DFT results

BiPbO2F (#11); r2SCAN+rVV10; formation energy: -1.69 eV atom⁻¹
Zr4Mg5 (#139); optB88-vdW (remark: doubtful: it includes the strain energy of another functional's geometry); formation energy: 0.00 eV atom⁻¹
In2Au (#225); r2SCAN+SOC; formation energy: -0.33 eV atom⁻¹; vs experiment: formation enthalpy = -18 kcal/mol (298.15 K)
Au5AgGe2 (#38); r2SCAN (remark: doubtful: it includes the strain energy of another functional's geometry); formation energy: 0.13 eV atom⁻¹
AuPd7 (#225); SevenNet-0 (machine-learned potential); formation energy: -0.02 eV atom⁻¹
GaIn3Se2S2 (#6); r2SCAN+D3(BJ); formation energy: -0.69 eV atom⁻¹
Zr2MnIn2Se6 (#12); SevenNet-0 (machine-learned potential); formation energy: -0.89 eV atom⁻¹
BaRh2In (R-3m); MS-PBEl (remark: doubtful: it includes the strain energy of another functional's geometry); formation energy: -0.30 eV atom⁻¹
Rh2O3(II)-type alumina; SCAN+rVV10 (remark: doubtful: it includes the strain energy of another functional's geometry); formation energy: -3.37 eV atom⁻¹; vs experiment: Al2O3 (phase not stated): formation enthalpy = -1670 kJ/mol (298 K)
Zn2HgCdTe3Se (#6); r2SCAN; formation energy: -0.51 eV atom⁻¹
AuPtBaAsSb (#129); rSCAN (remark: doubtful: it includes the strain energy of another functional's geometry); formation energy: -0.76 eV atom⁻¹
HfCa6Se5S3 (#42); WC (remark: doubtful: it includes the strain energy of another functional's geometry); formation energy: -1.98 eV atom⁻¹
MoNbHf4C5N (#1); HSE06; formation energy: -0.73 eV atom⁻¹
Y4O2I3Br (Cm); rev-vdW-DF2; formation energy: -2.30 eV atom⁻¹
Si8C2Sn3Ge3 (C2); optB88-vdW (remark: doubtful: it includes the strain energy of another functional's geometry); formation energy: 0.32 eV atom⁻¹
Ca7Ba2 (#162); PET-OMat-S (machine-learned potential); formation energy: 0.04 eV atom⁻¹